P63/mmc ZrNi3(10-10) on P-4m2 Ga2AsP(100) [zincblende (110)]
functional: r2SCAN+rVV10
remark: this method failed a lab check: work of separation
work of separation: 2.75 J/m²

NiAl(110)/AgGaS2(101) stack
functional: r2SCAN+rVV10
remark: this method failed a lab check: work of separation
work of separation: 1.42 J/m²

P-3m1 Mg3Nb6O11(0001) on P63mc AlN(10-10)
functional: r2SCAN+rVV10
work of separation: 2.53 J/m²
shortest distance across: 1.86 Å
interface dipole: -1.65 eV

C(110) (diamond type) with a Sb(0001) overlayer
functional: r2SCAN+rVV10
remark: this method failed its lab check
work of separation: 1.79 J/m²
contact angle: 0 degrees

P(010)/MoO3(100) stack
functional: r2SCAN+rVV10
work of separation: 0.28 J/m²
shortest distance across: 2.98 Å
interface dipole: -1.96 eV

Nb2O5(111)/ScTaO4(010) stack
functional: r2SCAN+rVV10
work of separation: 1.06 J/m²
shortest distance across: 2.08 Å
interface dipole: 0.39 eV

tetragonal MoO2(100)/Sr3SiO5(110) stack
functional: r2SCAN+rVV10
remark: this method failed a lab check: work of separation
work of separation: 1.33 J/m²

orthorhombic perovskite-structured YAlO3(100) with a Ni(001) overlayer
functional: r2SCAN+rVV10
remark: this method failed a lab check: a work of adhesion's change between two substrates
work of separation: 1.84 J/m²
work of adhesion (at most twice the metal's surface energy): 1.84 J/m²
contact angle: 112 degrees

Pm-3m CoGa(110) on I-42m Cu2ZnSiTe4(001)
functional: r2SCAN+rVV10
remark: this method failed a lab check: work of separation
work of separation: 1.28 J/m²

ZrSiSe(001)/TaO2(110) stack
functional: r2SCAN+rVV10
work of separation: 0.46 J/m²
shortest distance across: 2.47 Å
contact potential: 0.64 eV

C2/m NbAs2(10-1) on Pnma YAlO3(110)
functional: r2SCAN+rVV10
remark: this method failed a lab check: work of separation
work of separation: 0.74 J/m²

Ti6Ge5(010)/CoSi(110) stack
functional: r2SCAN+rVV10
work of separation: 2.85 J/m²
shortest distance across: 2.24 Å
contact potential: -1.12 eV

Ti6O(0001)/Pt(111) stack
functional: r2SCAN+rVV10
work of separation: 6.45 J/m²
shortest distance across: 2.38 Å
contact potential: -1.08 eV

HgCdTe2(100) [zincblende (110)]/ZnGeP2(110) stack
functional: r2SCAN+rVV10
work of separation: 0.61 J/m²
shortest distance across: 2.41 Å
interface dipole: -0.39 eV

cubic HfO2(110)/triclinic HfZrO4(001) [baddeleyite (001)] stack
functional: r2SCAN+rVV10
work of separation: 2.01 J/m²
shortest distance across: 1.93 Å
interface dipole: -1.27 eV

CuBSe2(103)/Sr2PdO3(001) stack
functional: r2SCAN+rVV10
work of separation: 0.65 J/m²
shortest distance across: 1.91 Å
interface dipole: 1.55 eV

Pm-3m MgPd(110) on F-43m YNiBi(110)
functional: r2SCAN+rVV10
remark: this method failed a lab check: work of separation
work of separation: 2.19 J/m²

MgAl2O4(111)/AlGa3N4(010) [wurtzite (11-20)] stack
functional: r2SCAN+rVV10
work of separation: 2.21 J/m²
shortest distance across: 1.87 Å
interface dipole: -2.73 eV

TiW(100) [bcc (100)]/rhombohedral GeTe(11-20) stack
functional: r2SCAN+rVV10
remark: this method failed a lab check: work of separation
work of separation: 2.97 J/m²

Cr2O3(0001)/BaSnF6(11-20) stack
functional: r2SCAN+rVV10
work of separation: 0.30 J/m²
shortest distance across: 2.20 Å
interface dipole: 0.33 eV

MgAl2Se4(0001)/BaO2H2(001) stack
functional: r2SCAN+rVV10
work of separation: 0.25 J/m²
shortest distance across: 3.19 Å
interface dipole: 0.32 eV

NdTe(100)/CuAl(001) stack
functional: r2SCAN+rVV10
work of separation: 1.70 J/m²
shortest distance across: 2.61 Å
contact potential: -1.46 eV

YPtSb(100)/MgO(100) stack
functional: r2SCAN+rVV10
work of separation: 0.68 J/m²
shortest distance across: 2.28 Å
interface dipole: 1.20 eV

Cmcm TaB(111) on R3c BiAlO3(11-20)
functional: r2SCAN+rVV10
remark: this method failed a lab check: work of separation
work of separation: 2.50 J/m²

Cu2ZnSnSe4(100)/ZnSe(100) stack
functional: r2SCAN+rVV10
work of separation: 1.74 J/m²
shortest distance across: 2.36 Å
interface dipole: -1.26 eV

olivine-structured BeAl2O4(101) with a CuZn(110) overlayer
functional: r2SCAN+rVV10
remark: this method failed a lab check: a work of adhesion's change between two substrates
work of separation: 0.81 J/m²
work of adhesion (at most twice the metal's surface energy): 0.81 J/m²
contact angle: 120 degrees

VFeSb(110)/polar orthorhombic ZrO2(110) stack
functional: r2SCAN+rVV10
work of separation: 1.71 J/m²
shortest distance across: 1.73 Å
interface dipole: 1.34 eV

MgI2(01-11)/BaZnOS(010) stack
functional: r2SCAN+rVV10
work of separation: 0.46 J/m²
shortest distance across: 2.47 Å
interface dipole: 0.22 eV

HfO2(101) (tetragonal zirconia type) with a Sn(100) overlayer
functional: r2SCAN+rVV10
remark: this method failed a lab check: a work of adhesion's change between two substrates
work of separation: 0.53 J/m²
work of adhesion (at most twice the metal's surface energy): 0.53 J/m²
contact angle: 96 degrees

P63/mmc VP(10-10) on Fm-3m HfB12(110)
functional: r2SCAN+rVV10
work of separation: 2.87 J/m²
shortest distance across: 1.86 Å
contact potential: -0.16 eV

TiSb2(101)/In2O3(110) stack
functional: r2SCAN+rVV10
remark: this method failed a lab check: work of separation
work of separation: 1.48 J/m²

fluorite-structured BaF2(111) with a Pb(001) overlayer
functional: r2SCAN+rVV10
remark: this method failed a lab check: a work of adhesion's change between two substrates
work of separation: 0.27 J/m²
work of adhesion (at most twice the metal's surface energy): 0.27 J/m²
contact angle: 115 degrees